Compound, Symmetry, System, Method, Result
Au5Al, R32, -, DFT-PBE, density of states within about 0.2 eV of the Fermi energy 0.330 states/eV per atom
Sr2HfNbO6, P4/mmm, +2.25% strain applied along the [001] axis, revTPSS, density of states within about 0.2 eV of the Fermi energy 0.275 states/eV per atom
ScCo4Si, P-6m2, under biaxial strain of +1.2% in the (0001) plane, DFT-PBEsol, density of states within about 0.2 eV of the Fermi energy 1.180 states/eV per atom; spin polarization P close to the Fermi level -61.65 %; max. atomic spin moment m_s 1.434 μB
VCoB2, I-4m2, -, DFT-PBE, density of states within about 0.2 eV of the Fermi energy 0.493 states/eV per atom